| Crystal | Symmetry | Method | Result |
|---|---|---|---|
| PaSnBr6 | C2/m | r2SCAN+rVV10 | shortest Pa–Br distance 2.79 Å; shortest Sn–Br distance 2.95 Å |
| Yb2Au | Pnma | r2SCAN | shortest Yb–Au distance 2.96 Å |
| LaCd3P3 | P63/mmc | r2SCAN | shortest Cd–P distance 2.49 Å; shortest La–P distance 3.01 Å |
| Ni7SnSb2 | I4/mmm | r2SCAN | shortest Ni–Sb distance 2.53 Å; smallest nickel–nickel separation d_min 2.59 Å; shortest Ni–Sn distance 2.59 Å |
| neptunium trichloride (NpCl3) | P63/m | r2SCAN+U | shortest Np–Cl distance 2.92 Å |
| NaInSnSe4 | I-4 | r2SCAN+rVV10 | shortest Sn–Se distance 2.54 Å; shortest In–Se distance 2.59 Å; shortest Na–Se distance 2.88 Å |
| TlMoHBr6 | C2 | r2SCAN+U+rVV10 | shortest H–Br distance 1.70 Å; shortest Mo–Br distance 2.59 Å; shortest Tl–Br distance 2.87 Å |
| TlBaCrCl6 | P-31c | r2SCAN+U+rVV10 | shortest Cr–Cl distance 2.37 Å; shortest Ba–Cl distance 3.08 Å; shortest Tl–Cl distance 3.13 Å |
| AlNb2Te4 | P21/c | r2SCAN+rVV10 | shortest Al–Te distance 2.72 Å; shortest Nb–Te distance 2.82 Å |
| In4Sn2Bi5 | C2/m | r2SCAN+rVV10 | shortest In–Sn distance 2.92 Å; shortest In–Bi distance 3.07 Å |
| MgTa3Ru4 | I4/mmm | r2SCAN | shortest Ta–Ru distance 2.69 Å; shortest Mg–Ru distance 2.71 Å |
| CaCo4Si6 | I-42m | r2SCAN | shortest Co–Si distance 2.19 Å; shortest Ca–Co distance 2.90 Å |
| Al2AmTe4 | P4/nbm | r2SCAN+rVV10 | shortest Al–Te distance 2.63 Å; shortest Am–Te distance 3.43 Å |
| CaPb5Te6 | C2/m | r2SCAN+rVV10 | shortest Ca–Te distance 3.19 Å; shortest Pb–Te distance 3.23 Å |
| BaTm2NiO5 | Immm | r2SCAN+U | shortest Ni–O distance 1.87 Å; shortest Tm–O distance 2.20 Å; shortest Ba–O distance 2.84 Å |
| Y2Co3AlGe4 | P-4m2 | r2SCAN | shortest Co–Ge distance 2.29 Å; shortest Al–Ge distance 2.54 Å; shortest Y–Ge distance 3.06 Å |